crystal & space group & theory & theoretical E_g^SOC [eV] & expt. \\
\hline
Rb3Tl2PaO6 & P-3m1, no. 164 & HSE & 0.00 & - \\
Mg3Ir2Cu & Cmmm, no. 65 & r²SCAN & 0.00 & - \\
Sr3Pt7In2 & R-3m, no. 166 & r²SCAN & 0.00 & - \\
Rh3In2Sn & P-3m1, no. 164 & r²SCAN & 0.00 & - \\
BaGa2Sn2 & I4/mmm, no. 139 & r²SCAN & 0.00 & - \\
Yb2SnNbO6 & C2/m & r²SCAN & 0.00 & - \\
ZnSn2 & Fm-3m & r²SCAN & 0.00 & - \\
Y2Fe2Sn2C & C2/m, no. 12 & r²SCAN & 0.00 & - \\
ScCuSn2 & Cmcm, no. 63 & r²SCAN & 0.00 & - \\
Sc10Ga3Sb3 & P-62m, no. 189 & r²SCAN & 0.00 & - \\
SnBiAsS & Pmm2, no. 25 & HSE & 0.00 & - \\
LaCm3(PO4)4 & Cm, no. 8 & HSE & 6.00 & - \\
TlCu2GaS4 & I-42m, no. 121 & r²SCAN & 0.00 & - \\
AuGa4Se7 & Pmn21 & r2SCAN+rVV10 & 0.00 & - \\
Sb & Imm2, no. 44 & HSE & 0.00 & Sb (amorphous): band gap = 0.1 eV \\
W2Mo & Fmmm, no. 69 & r²SCAN & 0.00 & - \\
W2Ru5SiB2 & P4/mbm & r²SCAN & 0.00 & - \\
SrPd2SbAs & P4/nmm, no. 129 & HSE & 0.00 & - \\
Th2Pd & I4/mcm, no. 140 & r²SCAN & 0.00 & band gap = 0 eV (C16, a metal, no gap) \\
Au3Sn2Bi3 & Cmcm, no. 63 & r2SCAN+rVV10 & 0.00 & - \\
LaPt4Si & Cmcm, no. 63 & r²SCAN & 0.00 & - \\
NaRuIrP2 & I-4m2, no. 119 & r²SCAN & 0.00 & - \\
Ca2Ni4AlSn3 & P-4m2 & r²SCAN & 0.00 & - \\
ZrSnS2 & R-3m, no. 166 & HSE & 0.00 & - \\